Calculated properties

r2SCAN predicts that an O atom (bonded to 2 Ga and 1 Zn; 3.54 Å from the defect) at interstitial H (charge -1; as a hydroxyl; nearest metals Zn at 2.4 Å, Zn at 2.4 Å, Zn at 2.7 Å, Zn at 2.9 Å and Ga at 3.3 Å) in amorphous gallium zinc oxide with an atomic Ga:Zn ratio of 1:2 (remark: such values missed their lab check; a learned potential made the glass; metals trap two of the electrons, and in HSE06 such forms are almost never as stable as charge +1; includes a lasting rearrangement of the glass) has a ¹⁷O quadrupole coupling constant (C_Q) of 5.52 MHz and a quadrupolar asymmetry parameter η_Q of 0.49.
HSE06 on r²SCAN geometries predicts that an O atom (neighbours Ga at 1.84 Å (which has 4 O), Ga at 1.85 Å (4 O), Ga at 2.10 Å (4 O); 2.41 Å from the defect) at interstitial H (charge -1; as H on metal; nearest metals Ga at 1.6 Å, Zn at 1.8 Å, Ga at 2.9 Å, Ga at 3.2 Å and Zn at 3.2 Å) in amorphous gallium zinc oxide with an atomic Ga:Zn ratio of 2:1 (remark: such values missed their lab check; a learned potential made the glass; usually not the lowest form at this charge) has a ¹⁷O quadrupole coupling constant (C_Q) of 6.46 MHz and a quadrupolar asymmetry parameter η_Q of 0.66.
r²SCAN with semicore states predicts that an O atom (bonded to 2 Ga and 1 Zn at 1.81 to 1.92 Å) in amorphous 1:1:2 indium-gallium-zinc oxide (defect-free, quenched sample 8) (remark: such values missed their lab check; a learned potential made the glass) has a ¹⁷O quadrupole coupling constant (C_Q) of 3.57 MHz.
LAK on r²SCAN geometries predicts that an O atom (bonded to 1 In, 1 Ga and 1 Zn; 3.91 Å from the defect) at an O vacancy holding one H (charge -1; as H on metal; the missing O was bonded to 2 Ga and 2 Zn; nearest metals Ga at 1.6 Å, Zn at 1.7 Å, Zn at 2.0 Å, Ga at 2.5 Å and Zn at 3.4 Å) in non-crystalline InGaZnO4 formed by cooling at 3 kelvin per picosecond (remark: such values missed their lab check; a learned potential made the glass; it may ionize in a larger cell; metals trap two of the electrons, and in HSE06 such forms are almost never as stable as charge +1) has a ¹⁷O quadrupole coupling constant (C_Q) of 4.61 MHz.
r2SCAN gives an O atom (bonded to 4 Zn; 3.73 Å from the defect) at an O vacancy with one H 3.6 Å away (charge -1; as H on metal; the missing O was bonded to 1 In and 3 Zn; the metals nearest to the vacant site are In at 2.0 Å, Zn at 2.1 Å, In at 2.4 Å, In at 2.6 Å and Zn at 3.1 Å) in amorphous In-Zn oxide (In:Zn = 1:1) (remark: such values missed their lab check; a learned potential made the glass; it may ionize in a larger cell; metals trap two of the electrons, and in HSE06 such forms are almost never as stable as charge +1) a ¹⁷O quadrupole coupling constant (C_Q) of 2.59 MHz and a quadrupolar asymmetry parameter η_Q of 0.48.
r²SCAN with semicore states predicts that an O atom (bonded to 4 In at 2.05 to 2.29 Å) in amorphous In-Zn oxide (In:Zn = 2:1) (defect-free, quenched sample 3) (remark: such values missed their lab check; a learned potential made the glass) has a ¹⁷O quadrupole coupling constant (C_Q) of -2.66 MHz.
LAK on r²SCAN geometries predicts that an O atom (bonded to 4 Zn; 3.89 Å from the defect) at interstitial H (charge -1; as a hydroxyl; nearest metals Zn at 2.4 Å, Zn at 2.5 Å, Zn at 2.5 Å, Zn at 2.8 Å and Zn at 3.1 Å) in amorphous gallium zinc oxide with an atomic Ga:Zn ratio of 1:5 (remark: such values missed their lab check; a learned potential made the glass; it may ionize in a larger cell; metals trap two of the electrons, and in HSE06 such forms are almost never as stable as charge +1) has a ¹⁷O quadrupole coupling constant (C_Q) of -1.61 MHz.
HSE06 on r²SCAN geometries predicts that an O atom (bonded to 3 In; 2.63 Å from the defect) at an O vacancy with one H 2.1 Å away (charge -1; as H on metal; the missing O was bonded to 3 In and 1 Zn; the metals nearest to the vacant site are Zn at 1.7 Å, In at 1.7 Å, In at 2.1 Å, In at 2.6 Å and Zn at 3.6 Å) in amorphous In-Ga-Zn oxide (In:Ga:Zn = 2:1:2) (remark: such values missed their lab check; a learned potential made the glass; it may ionize in a larger cell; metals trap two of the electrons, and in HSE06 such forms are almost never as stable as charge +1) has a ¹⁷O quadrupole coupling constant (C_Q) of 3.73 MHz.
LAK on r²SCAN geometries predicts that an O atom (bonded to 3 Ga; 2.90 Å from the defect) at interstitial H (charge -1; as H on metal; nearest metals Ga at 1.6 Å, In at 2.0 Å, In at 3.3 Å, Ga at 3.4 Å and Ga at 3.5 Å) in amorphous In-Ga oxide (In:Ga = 1:5) (remark: such values missed their lab check; a learned potential made the glass; usually not the lowest form at this charge) has a ¹⁷O quadrupole coupling constant (C_Q) of 6.19 MHz.
LAK on r²SCAN geometries gives an O atom (bonded to 1 In and 2 Ga at 1.84 to 2.13 Å) in amorphous indium gallium oxide with an atomic In:Ga ratio of 2:1 (defect-free, quenched sample 5) (remark: such values missed their lab check; a learned potential made the glass) a ¹⁷O quadrupole coupling constant (C_Q) of 5.32 MHz.
r2SCAN gives an O atom (bonded to 1 In and 2 Ga; 2.72 Å from the defect) at an O vacancy holding two H (charge 0; as two H on metals; the missing O was bonded to 3 Ga and 1 Zn; nearest metals Ga at 1.7 Å, Ga at 2.0 Å, Ga at 2.4 Å, Zn at 2.7 Å and Ga at 3.5 Å) in amorphous 1:4:1 indium-gallium-zinc oxide (remark: such values missed their lab check; a learned potential made the glass) a ¹⁷O quadrupole coupling constant (C_Q) of 5.62 MHz and a quadrupolar asymmetry parameter η_Q of 0.10.
r2SCAN predicts that an O atom (bonded to 3 In and 1 Zn; 3.53 Å from the defect) at an O vacancy with one H 2.7 Å away (charge -1; as H on metal; the missing O was bonded to 1 In, 1 Ga and 1 Zn; the metals nearest to the vacant site are Ga at 1.6 Å, Zn at 1.7 Å, In at 2.3 Å, Zn at 3.2 Å and Zn at 3.7 Å) in amorphous 5:1:6 indium-gallium-zinc oxide (remark: such values missed their lab check; a learned potential made the glass; it may ionize in a larger cell; metals trap two of the electrons, and in HSE06 such forms are almost never as stable as charge +1) has a ¹⁷O quadrupole coupling constant (C_Q) of 3.07 MHz and a quadrupolar asymmetry parameter η_Q of 0.75.
HSE06 on r²SCAN geometries gives an O atom (bonded to 1 In and 3 Zn; 3.25 Å from the defect) at an O vacancy (charge 0; the missing O was bonded to 2 In and 2 Zn; nearest metals In at 1.5 Å, Zn at 1.9 Å, Zn at 2.4 Å, In at 2.5 Å and Zn at 2.9 Å) in amorphous indium zinc oxide with an atomic In:Zn ratio of 1:2 (remark: such values missed their lab check; a learned potential made the glass; includes a lasting rearrangement of the glass) a ¹⁷O quadrupole coupling constant (C_Q) of 3.14 MHz.
r²SCAN with semicore states gives an O atom (bonded to 1 Ga and 2 Zn at 1.84 to 1.98 Å) in amorphous 1:3:6 indium-gallium-zinc oxide (defect-free, quenched sample 8) (remark: such values missed their lab check; a learned potential made the glass; the sign means little, as η is near 1) a ¹⁷O quadrupole coupling constant (C_Q) of -4.45 MHz.
r²SCAN with semicore states gives an O atom (bonded to 2 In and 1 Zn at 1.84 to 2.04 Å) in amorphous 3:1:1 indium-gallium-zinc oxide (defect-free, quenched sample 8) (remark: such values missed their lab check; a learned potential made the glass) a ¹⁷O quadrupole coupling constant (C_Q) of 5.41 MHz.
HSE06 on r²SCAN geometries gives an O atom (bonded to 3 In and 1 Ga; 3.03 Å from the defect) at an O vacancy holding two H (charge 0; as two H on metals; the missing O was bonded to 2 In and 2 Ga; nearest metals Ga at 1.8 Å, In at 2.3 Å, Ga at 2.5 Å, In at 2.6 Å and Ga at 3.5 Å) in amorphous indium gallium oxide with an atomic In:Ga ratio of 3:1 (remark: such values missed their lab check; a learned potential made the glass) a ¹⁷O quadrupole coupling constant (C_Q) of 3.44 MHz.
r2SCAN predicts that an O atom (bonded to 1 In and 2 Zn; 2.76 Å from the defect) at interstitial H (charge +1; as a hydroxyl; nearest metals Zn at 2.3 Å, Zn at 2.5 Å, In at 2.8 Å, In at 2.8 Å and In at 3.0 Å) in amorphous indium zinc oxide with an atomic In:Zn ratio of 1:3 (remark: such values missed their lab check; a learned potential made the glass; includes a lasting rearrangement of the glass) has a ¹⁷O quadrupole coupling constant (C_Q) of 4.33 MHz and a quadrupolar asymmetry parameter η_Q of 0.57.
r2SCAN gives an O atom (bonded to 3 In and 1 Zn; 2.83 Å from the defect) at interstitial H (charge -1; as H on metal; nearest metals In at 2.0 Å, In at 2.0 Å, Zn at 2.6 Å, Zn at 3.0 Å and Ga at 3.2 Å) in amorphous In-Ga-Zn oxide (In:Ga:Zn = 5:1:3) (remark: such values missed their lab check; a learned potential made the glass; usually not the lowest form at this charge) a ¹⁷O quadrupole coupling constant (C_Q) of -1.54 MHz and a quadrupolar asymmetry parameter η_Q of 0.34.
HSE06 on r²SCAN geometries gives an O atom (bonded to 3 In and 1 Ga; 3.77 Å from the defect) at an O vacancy holding one H (charge +1; as H on metal; the missing O was bonded to 2 In and 2 Ga; nearest metals Ga at 1.6 Å, In at 2.2 Å, In at 2.3 Å, Ga at 2.6 Å and Ga at 3.6 Å) in amorphous indium gallium oxide with an atomic In:Ga ratio of 1:1 (remark: such values missed their lab check; a learned potential made the glass) a ¹⁷O quadrupole coupling constant (C_Q) of -3.69 MHz.
r²SCAN with semicore states predicts that an O atom (bonded to 3 In at 2.11 to 2.16 Å) in amorphous In-Ga-Zn oxide (In:Ga:Zn = 4:1:1) (defect-free, quenched sample 5) (remark: such values missed their lab check; a learned potential made the glass) has a ¹⁷O quadrupole coupling constant (C_Q) of 3.07 MHz.
r2SCAN predicts that an O atom (bonded to 3 In and 1 Zn; 3.92 Å from the defect) at an O vacancy (charge +2; the missing O was bonded to 3 In; nearest metals In at 2.3 Å, In at 2.5 Å, In at 3.2 Å, In at 3.6 Å and In at 3.7 Å) in amorphous indium zinc oxide with an atomic In:Zn ratio of 5:1 (remark: such values missed their lab check; a learned potential made the glass; includes a lasting rearrangement of the glass) has a ¹⁷O quadrupole coupling constant (C_Q) of 2.97 MHz and a quadrupolar asymmetry parameter η_Q of 0.15.
LAK on r²SCAN geometries gives an O atom (bonded to 2 Ga and 1 Zn; 3.50 Å from the defect) at an O vacancy holding two H (charge +2; as one H on metal and a hydroxyl; the missing O was bonded to 1 Ga and 3 Zn; nearest metals Zn at 1.8 Å, Zn at 1.9 Å, Ga at 2.2 Å, Zn at 2.9 Å and Ga at 3.3 Å) in amorphous In-Ga-Zn oxide (In:Ga:Zn = 1:3:2) (remark: such values missed their lab check; a learned potential made the glass) a ¹⁷O quadrupole coupling constant (C_Q) of -3.94 MHz.
LAK on r²SCAN geometries predicts that an O atom (bonded to 2 Ga and 1 Zn at 1.87 to 2.00 Å) in amorphous 2:3:1 indium-gallium-zinc oxide (defect-free, quenched sample 8) (remark: such values missed their lab check; a learned potential made the glass) has a ¹⁷O quadrupole coupling constant (C_Q) of 5.72 MHz.
r²SCAN with semicore states predicts that an O atom (bonded to 2 Ga and 1 Zn at 1.87 to 1.99 Å) (the higher in coupling of 2 such) in amorphous gallium zinc oxide with an atomic Ga:Zn ratio of 5:1 (defect-free, quenched sample 7) (remark: such values missed their lab check; a learned potential made the glass) has a ¹⁷O quadrupole coupling constant (C_Q) of 5.44 MHz.